DFT results

Calculations on a sheet of PbCN2 [Pnma] (1 layer) with rev-vdW-DF2 yield a cleaving energy of 0.36 J/m^2.
Calculations on ScPdAg [I4mm] with DFT-r2SCAN yield a density of electronic states g(E) within roughly 0.4 eV on either side of the Fermi level of 0.510 states/eV per atom.
With vdW-DF-cx, we obtain for lead on the scandium site (Pb(Sc)) in thortveitite-type Sc2Si2O7 (1 in every 6 substituted) a total magnetic moment per cell of 1 μB and a largest local magnetic moment (spin contribution) of 0.253 μB.
With SevenNet-l3i5 (machine-learned potential), we obtain for PtTlAsO6 [P312] (remark: without LO-TO splitting) a top zone-centre optical mode of 667 cm^-1.
Calculations on the (001) surface plane of ZnRbI3 [C2/m] (d_slab = 11.7 Å) with DFT (LDA) yield a calculated E_g of 3.43 eV.
Calculations on a sheet of NiSe2 with HSEsol yield a calculated widest DOS gap near the Fermi level E_F of 0.508 eV and a calculated E_gap (HOMO-LUMO) of 0.508 eV.
Calculations on the (11-20) surface of MgZr3Rh4 [R-3m] (4.6 Å film) with DFT-r2SCAN yield a mean NN distance of 2.605 angstrom, a slab thickness between the outermost nuclei of 2.624 angstrom and a minimum distance between any two atoms of 2.525 angstrom.
Calculations on a two-dimensional crystal of NiCo2Te6 [P-31m] (1 ML) with HISS+SOC yield a calculated E_g of 0.00 eV.
Calculations on AgCaSb [Pnma] with r2SCAN+D3(BJ)-ATM yield a formation energy from the elements of -0.81 eV/atom.
Calculations on a (11-20)-oriented film of AlAg5 (~9 Å thick ({110} of the parent cubic lattice)) with HISS yield a vacuum work function of 4.17 eV.
With r2SCAN+rVV10, we obtain for neutral interstitial zinc (Zn(i)) in Zn2CuSr2Sb3 [P6_3/mmc] (48-site supercell, all Δμ = 0 relative to the elemental phases) an energy of formation of 1.46 eV.
Calculations on the (100) surface plane of Mo4W5 [C2/m] (d_slab = 18.9 Å) with DFT-HSE06 yield a calculated E_g of 0.00 eV.